Task: estimate the r2SCAN, with faces that a learned potential relaxed and DFT didn't result for Rb2Mg7Mo12O32 in R-3m.
Answer: 5 nm particle formation energy from slabs optimized with a machine learning potential rather than DFT -2.248 eV per atom

Q: What does r2SCAN, with faces that a learned potential relaxed and DFT didn't give for NaLiZnB2O5 in P-1?
A: The 5 nm particle formation energy from slabs optimized with a machine learning potential rather than DFT is -2.242 eV per atom.

Task: estimate the r2SCAN+rVV10, with faces that a learned potential relaxed and DFT didn't result for ordered ZnSn0.5Si0.5P2 in I-4.
Answer: 5 nm particle formation energy from slabs optimized with a machine learning potential rather than DFT -0.144 eV per atom

Q: What does r2SCAN, with faces that a learned potential relaxed and DFT didn't give for La2Ni2Br in P-6m2?
A: The 5 nm particle formation energy from slabs optimized with a machine learning potential rather than DFT is -0.722 eV per atom.

Q: What does PBEsol, with faces that a learned potential relaxed and DFT didn't give for Ir9Si10 in P2_1/m?
A: The 5 nm particle formation energy from slabs optimized with a machine learning potential rather than DFT is -0.416 eV per atom.

Task: estimate the r2SCAN, with faces that a learned potential relaxed and DFT didn't result for NaBaBi in P-62m (face: (0 0 1)).
Answer: 5 nm particle formation energy from slabs optimized with a machine learning potential rather than DFT -0.809 eV per atom

Q: What does r2SCAN+rVV10, with faces that a learned potential relaxed and DFT didn't give for RbSc4B6O2 in R-3m?
A: The 5 nm particle formation energy from slabs optimized with a machine learning potential rather than DFT is -1.404 eV per atom.

Q: What does r2SCAN+rVV10, with faces that a learned potential relaxed and DFT didn't give for Ca3PdSnO6 in C2/c?
A: The 5 nm particle formation energy from slabs optimized with a machine learning potential rather than DFT is -2.281 eV per atom.

Q: What does r2SCAN, with faces that a learned potential relaxed and DFT didn't give for bixbyite-type Al2O3 (face: (1 1 0))?
A: The 5 nm particle formation energy from slabs optimized with a machine learning potential rather than DFT is -3.162 eV per atom.

Q: What does r2SCAN, with faces that a learned potential relaxed and DFT didn't give for BaPtO3 in Pbca?
A: The 5 nm particle formation energy from slabs optimized with a machine learning potential rather than DFT is -1.611 eV per atom.

Q: What does r2SCAN, with faces that a learned potential relaxed and DFT didn't give for Ir in C2/m?
A: The 5 nm particle formation energy from slabs optimized with a machine learning potential rather than DFT is 0.530 eV per atom.

Task: estimate the r2SCAN+rVV10, with faces that a learned potential relaxed and DFT didn't result for Hg11Te12 in P-42m.
Answer: 5 nm particle formation energy from slabs optimized with a machine learning potential rather than DFT -0.045 eV per atom

Task: estimate the r2SCAN, with faces that a learned potential relaxed and DFT didn't result for Pr4Ru3Rh12Hg9B8 in P-62m.
Answer: 5 nm particle formation energy from slabs optimized with a machine learning potential rather than DFT -0.293 eV per atom

Q: What does r2SCAN, with faces that a learned potential relaxed and DFT didn't give for C15b MgCu4Sn (face: (1 0 0))?
A: The 5 nm particle formation energy from slabs optimized with a machine learning potential rather than DFT is 0.044 eV per atom.

Q: What does r2SCAN+U, with faces that a learned potential relaxed and DFT didn't give for Li3CuF6 in R-3?
A: The 5 nm particle formation energy from slabs optimized with a machine learning potential rather than DFT is -2.533 eV per atom.

Q: What does r2SCAN+U, with faces that a learned potential relaxed and DFT didn't give for La2WO6 in P2_1/c?
A: The 5 nm particle formation energy from slabs optimized with a machine learning potential rather than DFT is -3.162 eV per atom.

Q: What does r2SCAN, with faces that a learned potential relaxed and DFT didn't give for Mo3Sb in Pm-3n?
A: The 5 nm particle formation energy from slabs optimized with a machine learning potential rather than DFT is 0.399 eV per atom.

Q: What does r2SCAN, with faces that a learned potential relaxed and DFT didn't give for CsMg2RhSb3O11(OH) in P-1 (face: (0 0 1))?
A: The 5 nm particle formation energy from slabs optimized with a machine learning potential rather than DFT is -1.694 eV per atom.